Calculated properties

At the LDA on rescaled PBEsol geometries level, the close-packed A-type ledge, whose riser is a square microfacet, on the (111) face (titanium termination) of TiN (Fm-3m) ((335) vicinal model, 9.5 Å terrace width, non-reconstructed one-layer step, energetically preferred edge termination in PBEsol halfway between the chemical potential limits, 3-coordinate N as its lowest-coordinated atom, nitrogen surplus of 1.3 atoms per edge repeat referenced to crystal and terraces) (remark: the same calculation in r2SCAN+rVV10 missed its lab check; the unreconstructed terrace may be unstable against steps) shows a step formation energy per period (chemical potentials midway between the pure elements' limits) of -651 meV, a step formation energy per length (chemical potentials midway between the pure elements' limits) of -220.3 meV/Å, a step formation energy per period (Ti-rich, at pure Ti's chemical potential) of 2253 meV and a step formation energy per period (N-rich, at pure N's chemical potential) of -3556 meV.
According to HSE06 on r²SCAN geometries, a Ga atom (bonded to 4 O at 1.80 to 1.91 Å) in amorphous Ga-Zn oxide (Ga:Zn = 1:1) (defect-free, quenched sample 3) (remark: such values missed their lab check; a learned potential made the glass; the sign means little, as η is near 1) has a quadrupole coupling C_Q of ⁷¹Ga of 15.4 MHz.
According to HISS, interstitial O in amorphous In-Zn oxide (In:Zn = 1:3) (at a site where it rests at charge 0 as a peroxide ion, with O bonded to Zn at 1.94 Å, Zn at 2.08 Å, Zn at 2.15 Å, and O bonded to Zn at 1.99 Å, Zn at 2.14 Å, Zn at 2.29 Å) (remark: a learned potential made the glass; not checked against measurements, and a related check on crystals missed; a single hole may be bound too weakly; one site in one model; includes a lasting rearrangement of the glass; a lower form of another sort isn't counted) has a transition level below conduction band (0/-1) of 0.04 eV.
According to TASK on r²SCAN geometries, GaAlAs2 (space group P-4m2) in which Si replaces 1.56% of the As atoms (3.4×10²⁰ cm⁻³) (chemically ordered alloy, periodic neutral impurities, r2SCAN lattice of the undoped host, spin-orbit coupling neglected) (remark: the same calculation in HSE06 missed its lab check) has an optical effective mass of the holes of 0.496 m_e and a unscreened plasma energy of 0.975 eV.
According to RPBE-D3//r²SCAN+rVV10, RuO4 on the OH/H-terminated Si0.5Ge0.5(100) surface (OH on each dimer's Si, H on its Ge, on alternate sides of the row) (0.82 intact molecules per nm²) (remark: not checked against measurements; one random arrangement of the alloy; at best metastable, as a reacted form is lower in r2SCAN+rVV10; a bond of the surface opens) has an adsorption energy (negative if bound) of -1.75 eV.
At the r2SCAN level, W diffusing interstitially in Ta4N3 (I4/mmm) (vacancy-ordered B1 superstructure) shows a Bader charge of W (at the transition state) of -0.05 e, a magnetic moment of W (at the transition state) of 0 μB, a relaxation volume (at the transition state) of 25.8 Å³, a shortest W-N distance (at the transition state) of 2.20 Å and a shortest W-Ta distance (at the transition state) of 2.36 Å.
According to r²SCAN on r²SCAN+rVV10 geometries, a surface O atom (bonded to H and Zr, and to Hf of the adsorbate; 0.9 Å above the adsorbate-free surface's top heavy atom) beside intact adsorbed HfBr4 on hydroxylated monoclinic ZrO2(-111) surface (4.5 bridging OH/nm²) (surface concentration Γ = 0.75 nm⁻²) (remark: a bond of the surface opens) has a Bader charge of O (ground state) of -1.31 e and a Bader charge of O (with the core hole, counting its charge) of -0.85 e.
According to ωB97M-V/SMD//B3LYP-D4, the aqueous cleavage of the Ti-N bond of TiF3-NH2 (a cluster model of the oxidised surface of a nitride of Ti) by HO2⁻ (keeping its O-O bond) (3 further explicit waters, etchant at 1 mol/L, a path on which the metal first binds the new group) (remark: this method missed its lab check; the metal has fewer neighbors than in many solids, so may react far more easily than its film; the metal may hold too few waters; ωB97M-V's barriers on metals are below measured ones) has a gas-phase electronic part of the Gibbs energy barrier at 25 °C of 21.1 kJ/mol, a continuum solvation part of the Gibbs energy barrier at 25 °C of 21.0 kJ/mol, a zero-point part of the Gibbs energy barrier at 25 °C of -4.6 kJ/mol, a thermal enthalpy part of the Gibbs energy barrier at 25 °C of -0.9 kJ/mol and an entropic (-TΔS) part of the Gibbs energy barrier at 25 °C of 1.8 kJ/mol.
At the r²SCAN + T-matrix and Boltzmann transport level, Co on Ga's site in zinc-blende GaSb (F-43m) (charge -1, 3 unpaired electrons, no free-carrier scattering, 1e20 defects/cm³) (remark: this method missed its lab check on dopants that give free carriers; the defect's scattering is probably a little low; leaves out scattering by the defect's spin or reorientation) shows a mean phonon-defect scattering rate (0.5 THz) of 0.036 ns⁻¹, a mean phonon-defect scattering rate (1 THz) of 0.77 ns⁻¹, a mean phonon-defect scattering rate (1.5 THz) of 8.3 ns⁻¹, a mean phonon-defect scattering rate (2 THz) of 17 ns⁻¹ and a mean phonon-defect scattering rate (3 THz) of 3.3 ns⁻¹.
According to optB88-vdW//rev-vdW-DF2, SiH2Cl2 adsorbed on Ru/Si-terminated CsCl-type RuSi(110) precovered with 3.1 PF3 per nm² (0.97 nm² cell) (remark: the same calculation in rev-vdW-DF2 missed its lab check on clean surfaces; it may split as it lands) has an adsorption energy (negative if bound) of -1.13 eV.
At the r²SCAN ΔSCF level, an O atom (neighbours Ga at 1.86 Å (which has 5 O), Zn at 1.97 Å (4 O), Zn at 1.99 Å (4 O), Zn at 2.28 Å (3 O); 2.77 Å from the defect) at interstitial H (charge -1; as H on metal; nearest metals Zn at 1.6 Å, Ga at 2.9 Å, Zn at 3.0 Å, Zn at 3.2 Å and Ga at 3.4 Å) in amorphous gallium-zinc oxide (1:2 Ga:Zn) (remark: not checked against measurements; a learned potential made the glass; usually not the lowest form at this charge; without the cell's charged background, about 0.2 eV higher per unit of positive charge) shows a core-level O 1s binding-energy shift (relative to its element's mean in the defect-free film) of -0.21 eV.
At the HSE06 level, Mo at an interstitial site in BiSbTe3 (P2/m) (alloy with ordered site occupancies) (remark: a lower state may be missing; a further charge may be stable; this method missed its lab check) shows a highest stable charge of 3 e and a lowest stable charge of 0.00 e.
According to a mean-field microkinetic model on r²SCAN+rVV10//rev-vdW-DF2 (worse than guessing on published processes), thermal ALD of Mo on Mo(110) from Mo((CH3)3CN)2(N(CH3)2)2, then AlH3(N(CH3)3) (doses: 10 Pa for 2 s then 100 Pa for 10 s, with 5 s purges) (remark: this model missed its lab check; the model has no sink for the precursor's carbon, so any that stays limits growth; the cycles deposit an excess of the co-reactant's metal, with solid AlN favoured; the co-reactant alone keeps depositing its own metal; not yet steady) has a net Mo growth per cycle (400 °C) of 0.00 atoms/nm².
According to r²SCAN ΔSCF on r²SCAN+rVV10 geometries, a surface Zn atom (bonded to 3 O; 1.5 Å below the adsorbate-free surface's top heavy atom) beside intact adsorbed Si2H6 on (0001) face of wurtzite-structure ZnO after hydroxylation, carrying 5.6 OH bridges per nm² (surface concentration Γ = 0.92 nm⁻²) (remark: its lab check passed, but had no case like this; the slab has an unscreened polarization field; the slab's own field lowers the top's lines by roughly 0.2 eV against the substrate's; at best metastable, as a reacted form is lower; a bond of the surface opens) has a core-level Zn 2p3/2 binding-energy shift (relative to the substrate's own line) of 0.49 eV and an initial-state part of the Zn 2p3/2 shift (relative to the substrate's own line) of 0.61 eV.
According to RPBE on r²SCAN geometries, Ca diffusion by exchange with a vacancy in NiSi (Pnma) (substitutional on the Si site, paired with a Si vacancy, b < a < c setting, chemical potentials limited by the elemental phases or spontaneous vacancy formation, competing compounds neglected) (remark: the same calculation in r2SCAN missed its lab check; an upper bound; diffusion in real samples may be far faster) has an activation energy of diffusion with equilibrium vacancies (Ni-rich) of 1.30 eV and an activation energy of diffusion with equilibrium vacancies (Si-rich) of 2.22 eV.
At the optB88-vdW//rev-vdW-DF2 level, the reaction Zr(C2H5)F3* → Zr(C2H4)F3* + H* on Al-terminated D023-ZrAl3(110) (remark: this method puts whole depositions too far uphill) shows a reaction energy (each species adsorbed separately) of 0.04 eV.
According to HSE06, interstitial C in orthorhombic Sb2Se3 (Pnma) has a distance from the C atom to its nearest neighbour, Se (charge +4) of 1.77 Å, a distance from the C atom to its nearest neighbour, Se (charge +2) of 1.97 Å and a distance from the C atom to its nearest neighbour, Se (charge -2) of 1.91 Å.
At the PBEsol ΔSCF on r²SCAN+rVV10 geometries level, a C atom (in C8H21HfN2O; bonded to 2 H, N and C; one of 4 alike) of the adsorbed product of the step O-Hf(NEt2)3* + H2O → O-Hf(NEt2)2(OH)* + HNEt2 (earlier: Hf(NEt2)4 binds at O-H and loses NEt2 as HNEt2) on α-cristobalite SiO2 (101) with silanol number αOH = 4.9 nm⁻² (single silanols) (surface concentration Γ = 0.61 nm⁻²) (remark: not checked against measurements; the product may have lower forms) shows a core-level C 1s binding-energy shift (relative to C bonded to 2 H, N and C in gaseous Hf(NEt2)4, a mean over 8 such atoms) of -0.14 eV.
At the r²SCAN+rVV10 level, the band of the rock of CH3 bonded to Al (mixed with the rock of CH3 bonded to Al and Ru; the lower in wavenumber of 2 such; one mode per cell) at the reacting site after the step AlMe3 → AlMe2* + Me* on Ru(0001), with a quarter layer of O in hcp hollows (2×2) (1.0 nm² cell) (remark: such values missed their lab check in r2SCAN+rVV10; the product may have lower forms) shows a harmonic wavenumber of 652 cm-1.
According to rev-vdW-DF2//r²SCAN+rVV10, β-Si3N4(10-10) with 4.5 NH2 and 4.5 NH per nm², after replacing 4.5 NH2 per nm² by Br (surface unit cell of 1.32 nm²) has a shift of the vacuum level from the unmodified surface (against the potential deep in the slab) of 1.58 eV.
At the HSE06 level, a Bi-on-Al substitution in α-Al2O3 (R-3c) (charge +1, spin 1/2, about C3 symmetry, nucleus: Al with 6 O at 1.84 to 2.01 Å, 2.93 Å from the atom with the most spin) shows a quadrupole coupling eQVzz/h of ²⁷Al of 3.99 MHz, a field-gradient asymmetry η of 0.00, a net spin on the atom (in its Voronoi cell) of -0.001 electrons and a net p spin on the atom (in its PAW sphere) of -0.001 electrons.
According to ωB97M-V/SMD//B3LYP-D4, the second transition state in the aqueous oxidation of the Si-Si bond of SiHF-Si on an edge of a ten-atom cage cut from silicon and capped with H, as on a (100) face (a cluster model of silicon) by H2O2 with HF (3 further explicit waters, etchant at 1 mol/L, its parts already together, multistep oxidation; at this point: Si-O forms, Si-Si breaks, O-O breaks and H transfer) has a Si-Si Wiberg bond order (bond to the leaving group) of 0.70, an intrinsic atomic orbital charge on the central Si of 0.94 e and an intrinsic atomic orbital charge on the leaving Si of -0.03 e.
According to r2SCAN, a Mn-on-Ti substitution in Pb2ZrTiO6 (R3m) has a distance from the Mn atom to its nearest neighbour, O (charge +3) of 1.72 Å, a displacement of the Mn atom from the lattice site (charge +3) of 0.05 Å, a distance from the Mn atom to its nearest neighbour, O (charge 0) of 1.89 Å, a displacement of the Mn atom from the lattice site (charge 0) of 0.09 Å, a distance from the Mn atom to its nearest neighbour, O (charge -1) of 1.92 Å and a displacement of the Mn atom from the lattice site (charge -1) of 0.07 Å.
At the r2SCAN level, CoAl (Pm-3m) (under (123)[11-1] shear, all other stress components relaxed) (remark: run without spin, though a magnetic state lies lower at the highest stress) shows a strain energy (at 1.4% shear strain) of 0.9 meV/atom, a strain energy (at 3.5% shear strain) of 5.5 meV/atom, a strain energy (at 7% shear strain) of 22.1 meV/atom, a strain energy (at 10.5% shear strain) of 48.7 meV/atom, a strain energy (at 14% shear strain) of 84.0 meV/atom and a strain energy (at 17.5% shear strain) of 126.3 meV/atom.
At the rev-vdW-DF2 level, stepped Ir(211) carrying a layer of O atoms (15.1 oxygen atoms per square nanometer) (remark: this method missed its lab check on pure metals) shows a mean adsorption energy per O atom (O taken from gaseous H2O minus H2, negative if exothermic) of 0.98 eV.
At the PW6B95-D3(BJ)//ωB97X-D3(BJ) level, the reactant-side complex along the gas-phase abstraction path from RuF5 + GeH3 to RuF4 + GeH3F (quintet) (remark: not checked against measurements) shows an enthalpy at 298 K relative to the separated reactants of -76.1 kJ/mol.
At the ωB97M-V//r²SCAN+rVV10 level, the ligand transfer F* + SiBr(CH3)3 → Br* + SiF(CH3)3, which hands Br to a top Ga atom (originally bonded to 3 F and 2 O) on (010) surface of fluorinated β-Ga2O3, 11.6 F atoms/nm² (surface unit cell of 1.37 nm²) (remark: r2SCAN+rVV10 missed its lab check on barriers; the surface is metastable, as it has a lower form) shows an activation barrier (from the adsorbed state) of 0.50 eV, a transition-state energy (relative to the separated reactants) of -0.55 eV and a reverse barrier (from the adsorbed products) of 0.94 eV.
According to r²SCAN+rVV10, a short-circuited Mo(110)/ZrO2(001)/Mo(110) capacitor with a polar Pca2_1 film (8 cation planes thick, bcc Mo strained to fit the film, abrupt single-domain model, polarization counted from cubic fluorite, with 1 O added for each outermost cation at its top interface, polarized away from the top interface, planes counted from the interface that the polarization points away from) (remark: not checked against measurements) has a density of states at the Fermi level in cation plane 7 of 0.0081 per eV per cation and a density of states at the Fermi level in cation plane 8 of 0.17 per eV per cation.
At the one-shot HSE06 on r²SCAN+rVV10 orbitals and geometries level, a free-standing 4-cation-layer (10-10) slab of hexagonal P-3m1 La2O3 (2×1 slab with HF adsorbed on both sides, 2 per 48 Å² on each, indexed to a 3.9 × 3.9 × 6.1 Å cell) (remark: not checked against measurements; the bare film is only metastable) shows an energy change from the bare film (per HF taken up, negative if favorable) of -2.868 eV.
At the optB88-vdW//rev-vdW-DF2 level, the reaction Al(CH3)Cl* → AlCl* + CH3* on Al/Ru-terminated RuAl(110) (remark: the same calculation in rev-vdW-DF2 missed its lab check) shows an activation barrier from the adsorbed reactant of 0.19 eV.
According to rev-vdW-DF2, the reaction cyclo[CH2CH2CH2CH2CH]* → cyclo[CH2CH2CH2CHCH]* + H* on Rh(100) (remark: this method missed its lab check) has an activation barrier from the adsorbed reactant of 0.19 eV.
According to optB88-vdW//rev-vdW-DF2, Ti(CH3)* → Ti(CH2)* + H* on the Si/Ti-terminated C54-TiSi2(131) surface (lattice parameters a < b < c) (remark: the same calculation in rev-vdW-DF2 missed its lab check) has an activation barrier from the adsorbed reactant of 1.06 eV.